Computed values

With BEEF-vdW, we obtain for β-KrF₂ (at a pressure of 0.5 GPa) (remark: without LO-TO splitting) an ω_max(Γ) of 499 cm-1.